DFT results

Compound, Space group, Case, Functional, Remark, Result
Cu₆Ca₂P₅, Fmmm, -, GGA-PBEsol, doubtful: it relaxed to a cell whose proportions differ from the given one's by over 8%, average DOS within approximately ±0.4 eV of the Fermi level 0.208 states/eV per atom
K4ZnCSe, R3m, "(11-20) surface, 8.3 Å film", GGA-PBEsol, doubtful, average DOS within approximately ±0.2 eV of the Fermi level 0.265 states/eV per atom
TiTaB₂, R3̄m, "(101̄0) surface plane, slab thickness = 5.6 Å", AM05, doubtful: it includes the strain energy of another functional's geometry, surface formation energy 2.63 J/m^2
ordered Hf₀.₂₅Ti₀.₇₅N, P4/mmm, "C replacing N (next to 6 Ti), with 12.5% carbon", GGA-PBE, -, a 3.082 Å; c-axis length 8.695 Å; average distance from the impurity site to the 6 nearest atoms 2.134 Å; relative change in volume per atom 0.868 %
V2Cl3Br3, -, sheet, HSE03, -, net spin moment 0.50 μB per atom
VNbO4, Imm2, "(100) surface, 5.9 Å film", GGA-PBEsol, -, net spin moment 0.33 μB per atom
Al₆Cu₂AgCo, P3m1, "(112̄0) surface plane, slab thickness = 8.3 Å", GGA-PBEsol, -, surface formation energy 1.35 J/m^2
diamond cubic tin, -, "neutral lattice vacancy, 32 atoms/cell", GGA-PBEsol, -, average DOS within approximately ±0.4 eV of the Fermi level 0.338 states/eV per atom